Crystal  Case  Theory  Remark  0 K thermochemical threshold energy [eV]
gas-phase ion-pair formation e⁻ + Si(CH2Ph)Cl3 → Si(CH2Ph)Cl2⁺ (rearranged) + Cl⁻ + e⁻  -  r2SCAN-D4//ωB97X-D3(BJ)  not checked against measurements  7.88
the gas-phase dissociative electron attachment e⁻ + SiFCl2Br → SiFClBr + Cl⁻  -  PBE0-D3(BJ)//ωB97X-D3(BJ)  not checked against measurements  1.10
gas-phase ion-pair formation e⁻ + TaCl4(dmp) → TaCl3(dmp)⁺ + Cl⁻ + e⁻  dmp: 3-dimethylaminopropyl  ωB97M-V//ωB97X-D3(BJ)  not checked against measurements  6.31
gas-phase dissociative electron attachment e⁻ + Sn(NEtMe)2 → Sn(NEtMe)⁻ + NEtMe  -  B2GP-PLYP-D3(BJ)//ωB97X-D3(BJ)  not checked against measurements  2.00
gas-phase ion-pair formation e⁻ + BBr3(py) → BBr3⁻ + pyridine⁺ + e⁻  py: pyridine  ωB97M-V//ωB97X-D3(BJ)  not checked against measurements  9.58
the gas-phase dissociative ionization e⁻ + Si(vinyl)F2 → SiF2 + C2H3⁺ + 2 e⁻  -  CCSD(T)//ωB97X-D3(BJ)  not checked against measurements  10.68
the gas-phase dissociative ionization e⁻ + CrOCl → CrO + Cl⁺ + 2 e⁻  -  PBE0-D3(BJ)//ωB97X-D3(BJ)  not checked against measurements  17.23
the gas-phase dissociative electron attachment e⁻ + RuH2F → RuH2 + F⁻  -  r2SCAN-D4//ωB97X-D3(BJ)  not checked against measurements; a species has a lower, rearranged form  1.07
gas-phase dissociative electron attachment e⁻ + SiH(NEt2) → Si(NEt2)⁻ + H  -  CCSD(T)//ωB97X-D3(BJ)  not checked against measurements; a ground state's spin is unsure  3.08
gas-phase dissociative electron attachment e⁻ + PMe2(OSiMe3) → PMe2 + OSiMe3⁻  -  ωB97M-V//ωB97X-D3(BJ)  not checked against measurements  1.44
the gas-phase dissociative electron attachment e⁻ + TaCl4Br → TaCl3Br + Cl⁻  -  B2GP-PLYP-D3(BJ)//ωB97X-D3(BJ)  not checked against measurements  0.20
gas-phase DEA channel Te(SH)$_{2}$ + e⁻ → Te(SH)⁻ + SH  -  CCSD(T)//ωB97X-D3(BJ)  not checked against measurements  0.10
electron-impact ion-pair formation from gas-phase CF$_{3}$CHFCHF$_{2}$ producing CF$_{3}$CHF⁻ and CHF$_{2}$⁺  parent molecule: 1,1,1,2,3,3-hexafluoropropane  r2SCAN-D4//ωB97X-D3(BJ)  not checked against measurements  11.06
gas-phase dissociative ionization e⁻ + Ge(vinyl)4 → Ge(vinyl)3⁺ + C2H3 + 2 e⁻  -  B2GP-PLYP-D3(BJ)//ωB97X-D3(BJ)  not checked against measurements  9.72
dissociative ionization of gaseous CoH$_{2}$Cl into CoHCl + H⁺ + 2 e⁻ by electron impact  -  ωB97M-V//ωB97X-D3(BJ)  not checked against measurements; unsure, as CCSD(T) disagrees; a ground state's spin is unsure; a species has a lower, rearranged form  14.15
gas-phase dissociative electron attachment e⁻ + PH2(tBu) → PH2⁻ + tBu  -  PBE0-D3(BJ)//ωB97X-D3(BJ)  not checked against measurements  1.46